monoclinic Co2GeSi (P21/m, no. 11) by DFT-PBE → average distance between Co and its 10 nearest neighbours 2.547 Å